Calculated properties

When a surface Ta atom (bonded to 5 N, and to O and C of the adsorbate; 0.6 Å below the adsorbate-free surface's top heavy atom; one of 2 alike) beside intact adsorbed W(CO)6 on clean c-TaN(100) with a distorted structure (coverage 0.65 × 10¹⁴ cm⁻²) is calculated with PBEsol ΔSCF on r2SCAN+rVV10 geometries (remark: its lab check passed, but had no case like this; the thin slab distorts; the surface is metastable, as it has a lower form; a lower magnetic state wasn't used; the slab is probably too thin, so it may be 0.4 eV off; its calibration, in a metal, may not carry over), the Ta 4f7/2 binding energy (referenced to the Fermi level, calibrated to one measured line) is 23.93 eV.
We ran RPBE ΔSCF on r2SCAN+rVV10 geometries on a surface Ta atom (bonded to 10 Ta, and to O of the adsorbate; level with the adsorbate-free surface's top heavy atom; one of 2 alike) beside reacted iPrOH (split into C3H7O (on Ta) and H (on Ta)) on Ta(110) (clean surface) (coverage 0.81 × 10¹⁴ cm⁻²) (remark: other products may be lower) and found that its Ta 4f7/2 binding energy (referenced to the Fermi level, calibrated to one measured line) is 22.02 eV and its Ta 4f7/2 relative binding energy (substrate line set to zero) is 0.45 eV.